| crystal | symmetry | system | method | remark | result |
|---|---|---|---|---|---|
| NbVInC | P-3m1 | - | r²SCAN+SOC | - | enthalpy of formation -0.50 eV per atom |
| VSnS<sub>3</sub>Se | Ima2, no. 46 | - | DFT (PBEsol) | - | magnetic moment 0.15 μB/atom |
| FeBi2 | I4/mcm | spins up-up-down-down | OFR2 | - | N(E) within ~0.4 eV of E<sub>F</sub> 0.793 states/eV per atom; largest local spin magnetic moment μ<sub>spin</sub> 2.565 μB |
| In<sub>2</sub>Al<sub>4</sub>As<sub>5</sub>Sb | P3m1, no. 156 | (0001)-plane biaxial strain: +1% | DFT (r2SCAN) | - | V/N 26.1 Å3/atom |
| ordered In<sub>0.875</sub>Al<sub>0.125</sub>N | Amm2, no. 38 | - | PET-MAD-S 1.6 (machine-learned potential) | - | G<sub>H</sub> 60.85 GPa; VRH Young's modulus 160.1 GPa; Poisson's ratio (Voigt–Reuss–Hill average) 0.316; empirical Vickers hardness estimate 9.188 GPa; polycrystalline P-wave velocity 5.859 km s⁻¹; S-wave velocity of the polycrystalline material 3.039 km s⁻¹ |
| ScTi<sub>2</sub>As | Cmcm, no. 63 | - | MACE-MPA-0 (machine-learned potential) | - | K<sub>0</sub> 115 GPa |
| NbW<sub>2</sub>Te<sub>6</sub> | Cm, no. 8 | - | BEEF-vdW | - | N(E) within ~0.2 eV of E<sub>F</sub> 0.488 states/eV per atom |
| PdAuIn<sub>3</sub> | P2/m, no. 10 | - | DFT (PBEsol) | - | enthalpy of formation -0.34 eV per atom |
| cadmium selenate | Pmn2<sub>1</sub>, no. 31 | - | DFT (r2SCAN) | - | theoretical electronic band gap 2.76 eV |
| Mo2NiCuAl6 | Amm2 | - | mBEEF | doubtful: it includes the strain energy of another functional's geometry | enthalpy of formation -0.25 eV per atom |
| Tl<sub>2</sub>CuAuI<sub>6</sub> | I4/mmm, no. 139 | fixed Cs<sub>2</sub>CuAuI<sub>6</sub> cell | hybrid DFT (HSE06) | - | average nearest-neighbor distance 2.911 Å; avg. NN distance at the Tl site (12 neighbors) 4.268 Å |
| RbY<sub>2</sub>TlSe<sub>4</sub> | P-6m2, no. 187 | - | MACE-MPA-0 (machine-learned potential) | without LO-TO splitting | highest phonon wavenumber at q = 0 (without LO–TO splitting) 233 cm-1 |
| Sc2MnGa | P4/mmm | - | DFT (r2SCAN) | - | crystallographic density D<sub>x</sub> 4.678 g/cm^3; average nearest-neighbor distance 2.913 Å; a 3.380 Å; c 6.666 Å; avg. NN distance at the Mn site (8 neighbors) 2.912 Å |
| TiCuB | P-3m1 | -3% biaxial strain in the (0001) plane | DFT (r2SCAN) | - | E(ε) − E(0) 21.50 meV atom⁻¹; mean in-plane stress (negative in compression) -9.800 GPa |
| TaCo<sub>4</sub>Cu | F-43m, no. 216 | - | TM | doubtful | magnetic moment 0.50 μB/atom |
| zinc metasilicate | R32, no. 155 | - | LDA (VWN) | doubtful | hole eff. mass (directional harmonic avg.) 1.275 m_e |
| CsIn<sub>3</sub> | I-4m2, no. 119 | -1.5% strain applied along the [001] axis | hybrid DFT (HSE06) | - | average transverse strain 0.228 % |
| Li2RbBrCl2 | Immm, No. 71 | [010] axis strained by +1.6%, remaining dimensions unchanged | N12-SX | - | theoretical minimum vertical band gap 6.079 eV |
| Cd6SnO8 | Fm-3m | at 2 GPa | MACE-MPA-0 (machine-learned potential) | - | V/N 14.1 Å3/atom |
| CaPb<sub>2</sub>Hf<sub>3</sub>O<sub>9</sub> | Cmmm, no. 65 | under 4.5 GPa | hybrid DFT (HSE06) | - | V/N 13.4 Å3/atom |
| Y<sub>3</sub>PdIn<sub>5</sub> | P-62m, no. 189 | - | hybrid DFT (HSE06) | - | enthalpy of formation -0.75 eV per atom |
| CaNiAl<sub>4</sub>Ge<sub>2</sub> | R-3m, no. 166 | - | DFT (r2SCAN) | - | N(E) within ~0.2 eV of E<sub>F</sub> 0.357 states/eV per atom |
| AgH4WNS4 | I-4 | - | r²SCAN+D3(BJ) | - | V/N 16.5 Å3/atom |
| ScNb<sub>4</sub>Fe<sub>5</sub> | P4/mmm, no. 123 | +1.2% strain applied along the [100] axis | DFT (PBEsol) | - | c 15.19 Å; crystallographic density D<sub>x</sub> 8.242 g/cm^3; average nearest-neighbor distance 2.609 Å; smallest first-neighbour distance of niobium 2.562 Å; longest Nb–neighbour distance in the first coordination sphere 2.630 Å; average transverse strain -0.399 % |